| compound | case | functional | remark | result |
|---|---|---|---|---|
| CpH adsorbed on Rh(111) precovered with 7.9 CO per nm² | 1.01 nm² cell | optB88-vdW//rev-vdW-DF2 | the same calculation in rev-vdW-DF2 missed its lab check on clean surfaces | adsorption energy E$_{ads}$ (negative = bound) -1.83 eV; adsorption energy relative to that on the clean surface (positive = destabilized) 0.35 eV |
| incoming F atom adsorbed on Ir(111) with 7.8 O per nm² already on the surface | 1.03 nm² of surface per periodic cell | rev-vdW-DF2 | this method missed its lab check on clean surfaces | adsorption energy E$_{ads}$ (negative = bound) -3.30 eV; adsorption energy relative to that on the clean surface (positive = destabilized) 0.34 eV |
| trimethylsiloxy-functionalized α-cristobalite SiO$_2$(101) (2.4 OSiMe3 and 2.4 OH per nm²) with adsorbed BH$_3$ | undissociated, 0.61 molecules/nm² | rev-vdW-DF2//r2SCAN+rVV10 | not checked against measurements; distant slab atoms move, so it may depend on the cell's size; one of several forms of this termination; counts from the monomer, though the vapour can be largely dimers; at best metastable, as a reacted form is lower in r2SCAN+rVV10 | adsorption energy (negative if bound) -0.78 eV |
| adsorption system of TiCl$_4$ on hydroxylated Y$_2$O$_3$(111) (bixbyite), 3.1 bridging OH nm^-2 | undissociated, 0.52 molecules/nm² | ωB97M-V//r2SCAN+rVV10 | not checked against measurements; at best metastable, as a reacted form is lower in r2SCAN+rVV10 | adsorption energy (negative if bound) -3.45 eV |
| Mo((CH3)3CN)2(N(CH3)2)2 adsorbed on Mo(110) precovered with 9.1 H per nm² | 1.75 nm² cell | r2SCAN+rVV10//rev-vdW-DF2 | the same calculation in rev-vdW-DF2 missed its lab check on clean surfaces | adsorption energy E$_{ads}$ (negative = bound) -4.80 eV; adsorption energy relative to that on the clean surface (positive = destabilized) 0.48 eV |
| HF adsorbed on amorphous Al2O3 with 7.2 F per nm² | coverage 0.90 per nm², intact | HSE06-D3//r2SCAN+rVV10 | not checked against measurements; one small patch, and a learned potential made the glass; the surface is metastable, as it has a lower form; at best metastable, as a reacted form is lower in r2SCAN+rVV10; a bond of the surface opens | adsorption energy (negative if bound) -0.89 eV |
| Cu(hfac)(vtms) adsorbed on Al-terminated θ-CuAl2(001) | hfac: hexafluoroacetylacetonate, vtms: vinyltrimethylsilane, SiC5H12 | rev-vdW-DF2 | this method missed its lab check | adsorption energy E$_{ads}$ (negative = bound) -3.35 eV; formation energy (against Cu(s), CH4(g), SiH4(g), H2O(g), HF(g) and H2(g)) 9.57 eV |
| phenol adsorbed on a free monolayer of MoS2 | undissociated, 0.72 molecules/nm² | RPBE-D3//r2SCAN+rVV10 | not checked against measurements | adsorption energy (negative if bound) -0.60 eV |